Calculated properties

According to GGA-PBEsol, a thin film exposing the (100) face of LaAuInGa2 (~9 Å thick ({100} of the parent tetragonal lattice), outermost Ga replaced by Al) has a mean distance to the nearest neighbour of 2.736 Å, a height between the outermost atoms of 7.173 Å and a distance from a replaced site to the nearest atom of the rest of the film of 2.557 Å.